First-principles data

compound  symmetry  system  functional  remark  lattice thermal conductivity at 300 K (free paths limited by boundaries to 20 nm) [W/(m K)]  lattice thermal conductivity at 300 K (free paths limited by boundaries to 100 nm) [W/(m K)]  lattice thermal conductivity at 300 K (free paths limited by boundaries to 1000 nm) [W/(m K)]
4H-SiC  P63mc  C-site Au, 4H, hex. C site, net charge +1, 1E+20 defects/cc, excl. free-carrier scattering, orientation avg.  r²SCAN + T-matrix and Boltzmann transport  this method missed its lab check on dopants that give free carriers; the defect's scattering is probably a little low  21.7  39.9  55.4